Simulation summary

| compound | space group | case | method | remark | conduction band minimum below the vacuum level [eV] |
|---|---|---|---|---|---|
| Al5P3As2 | - | slab model of the (010) surface, approx. thickness: 8 Å, orientation: {110} (parent cubic basis), substitution: N for outermost As | HISS | - | 3.60 |
| SrP2(0 0 1) surface | P2_1/c, No. 14 | t_film = 5.9 Å | sX-LDA | - | 3.30 |
| InPbClI2 | - | sheet | TASK | - | 2.31 |
| NaBH3(1 1 0) surface | P-1, No. 2 | t_film = 11.2 Å | TM | doubtful | 3.50 |
| Ba3Na3AsSb2(10-10) surface | P-62m, No. 189 | t_film = 14.4 Å | DFT (PBEsol) | - | 2.34 |
| AlGaN2(0 1 0) surface | Pna2_1, No. 33 | t_film = 9.4 Å | HSE06 hybrid DFT | - | 2.83 |
| YScN2 | I41/amd | (001) surface, 11.6 Å film | TASK | - | 1.88 |
| MgCaSrP2(1 1 0) surface | Cmc2_1, No. 36 | t_film = 8.2 Å | HSE06 hybrid DFT | - | 1.93 |
| SnPbO3(11-20) surface | R-3c, No. 167 | t_film = 11.6 Å | HISS | - | 3.63 |
| TiMnO4 | P2/c | (001) surface, 7.3 Å film | r2SCAN meta-GGA | not the ground state | 5.99 |
| Bi2MnMgS4Cl2(0 1 0) surface | C2/m, No. 12 | t_film = 5.7 Å | r2SCAN meta-GGA | not the ground state | 4.39 |
| α-ReCsO4(0 0 1) surface | - | t_film = 14.7 Å | r2SCAN meta-GGA | - | 3.19 |